[WC] LiF (Fm-3m) (remark: doubtful: the pseudopotential, basis or grid may have caused an error): electron band mass = 0.85 m0
[PBE] zinc(II) selenide, -1% uniaxial strain along [001]: electron band mass = 0.09 m0 [expt.: unstrained ZnSe (F-43m): electron mass 0.16 m_e (zone-centre band edge, estimated for 0 K)]
[GLLB-SC] CdPbSe2 (P-4m2): electron band mass = 0.33 m0
[PBEsol] AlGa2ScN4 (Cmmm, orthorhombic): electron band mass = 0.21 m0
[PBE+D3] KLiBr2 (P4/mmm): electron band mass = 0.42 m0
[PBEsol] tetragonal caesium bifluoride: electron band mass = 0.49 m0
[rSCAN] aluminium sulphide (R-3c, rhombohedral): electron band mass = 0.51 m0
[r2SCAN] carbon (Fd-3m, cubic), +1.6% biaxial strain in the (001) plane: electron band mass = 0.38 m0 [expt.: unstrained C (diamond, Fd-3m): electron mass 0.386 m_e (single crystal, conductivity, time-resolved cyclotron resonance)]
[PBE] HfSiC2 (R3m), -2.4% biaxial strain in the (0001) plane (remark: doubtful): electron band mass = 0.61 m0
[PBEsol] ZnMgSe2 (P3m1, trigonal): electron band mass = 0.13 m0
[LDA] wurtzite zinc telluride, at 4.5 GPa: electron band mass = 0.19 m0 [expt.: ZnTe (phase not stated) at ambient pressure: electron mass 0.122 m_e (3.5 K, cyclotron resonance)]
[TPSS] AlSc2N3 (I4/mmm, tetragonal) (remark: doubtful: the gap is so narrow that the bands may be inverted): electron band mass = 0.21 m0
[PBE] AlInP2 (P3m1, trigonal), on the lattice of GaAlP2: electron band mass = 0.34 m0
[GFN1-xTB (tight binding)] 3C-silicon carbide (F-43m, cubic), +1% uniaxial strain along [110] (remark: doubtful: the result may have an error that comes from the set-up or the analysis): electron band mass = 0.43 m0 [expt.: unstrained SiC (zincblende, F-43m): electron mass 0.31 m_e]
[LDA] zinc-blende SiGe (F-43m), +1% biaxial strain in the (001) plane, other dimensions held: electron band mass = 0.27 m0
[LDA] GaYN2 (P3m1, trigonal), -0.75% biaxial strain in the (11-20) plane: electron band mass = 0.15 m0
[WC] titanium orthosilicate (I-4m2, tetragonal) (remark: doubtful): electron band mass = 1.03 m0
[vdW-DF-C09] zinc-blende InP (F-43m), -0.75% biaxial strain in the (001) plane: electron band mass = 0.04 m0 [expt.: unstrained InP (F-43m): electron mass 0.077 m_e (conductivity)]
[r2SCAN] BaCu2S2 (I4/mmm): electron band mass = 0.29 m0
[PBE+D3(BJ)] cadmium telluride: electron band mass = 0.06 m0 [expt.: electron mass 0.096 m_e (298 K, density-of-states)]
[vdW-DF-cx] La2Se2S (P-3m1, trigonal) (remark: doubtful: it relaxed to a cell whose proportions differ from the given one's by over 8%): electron band mass = 0.41 m0
[PBE+D4] rock-salt calcium sulphide (Fm-3m, cubic), -2% uniaxial strain along [001] (remark: doubtful): electron band mass = 0.42 m0
[PBE] RbCs2I3 (P-3m1, trigonal): electron band mass = 0.30 m0
[WC] AlBAs2 (P-4m2, tetragonal), +1% biaxial strain in the (001) plane: electron band mass = 0.50 m0